{"compound": "Ru2Fe", "space_group": "I4/mmm", "method": "WC", "total magnetic moment per atom [μ_B/atom]": 0.00}
{"compound": "NdNaO2", "space_group": "R-3m", "method": "optPBE-vdW", "total magnetic moment per atom [μ_B/atom]": 0.75}
{"compound": "Al3CuCo3W", "space_group": "P4mm", "method": "r2SCAN meta-GGA", "total magnetic moment per atom [μ_B/atom]": 0.56}
{"compound": "Ti8CoPd3", "space_group": "P4/mmm", "method": "r2SCAN meta-GGA", "total magnetic moment per atom [μ_B/atom]": 0.06}
{"compound": "MoV2CrO6", "space_group": "R3", "system": "-2.4% biaxial strain in the (0001) plane, other dimensions held", "method": "GGA-PBEsol", "total magnetic moment per atom [μ_B/atom]": 0.05}
{"compound": "Cu5NiCo4", "space_group": "Cm", "system": "+2.4% biaxial strain in the (100) plane, other dimensions held", "method": "GGA-PBEsol", "total magnetic moment per atom [μ_B/atom]": 0.68}
{"compound": "MoCs2I3Br3", "space_group": "P-3m1", "system": "+2% biaxial strain in the (0001) plane", "method": "HSEsol", "total magnetic moment per atom [μ_B/atom]": 0.22}
{"compound": "MnMgSe2", "space_group": "P-4m2", "system": "+1% biaxial strain in the (001) plane", "method": "mTASK", "total magnetic moment per atom [μ_B/atom]": 1.25}
{"compound": "Co2Pd2Pt3", "space_group": "Imm2", "method": "HSE06 hybrid DFT", "total magnetic moment per atom [μ_B/atom]": 0.87}
{"compound": "FeSc3O6", "space_group": "R-3", "method": "HSE06 hybrid DFT", "remark": "not the ground state", "total magnetic moment per atom [μ_B/atom]": 0.50}
{"compound": "MnNi2In3", "space_group": "P4/mmm", "system": "at 4.5 GPa", "method": "HSE06 hybrid DFT", "total magnetic moment per atom [μ_B/atom]": 0.00}
{"compound": "VInCaF6", "space_group": "P312", "system": "-1% uniaxial strain along [0001]", "method": "GGA-PBEsol", "total magnetic moment per atom [μ_B/atom]": 0.22}